* Mn7Ti5 (P-3m1), spin polarization neglected: r²SCAN shear modulus μ 44.7 GPa, E 125 GPa
* Al2ScCON (R-3m): r²SCAN shear modulus μ 135 GPa, E 327 GPa
* Y4N2Te2S (C2/m): r2SCAN+rVV10 shear modulus μ 36 GPa, E 92 GPa
* RbCu2(SO4)2(OH)·H2O (Cm): r²SCAN shear modulus μ 25 GPa, E 63 GPa